formula  space group  functional  compression modulus [GPa]
Mg5Zn2O7  C2/m  MACE-MPA-0+D3(BJ) (machine-learned potential)  165
Fe2Mo2NbSc  No. 44  SevenNet-l3i5 (machine-learned potential)  180
2H-InCuO2  -  r2SCAN+D4  143
ordered PbGe0.5Si2.5  No. 8  LDA  71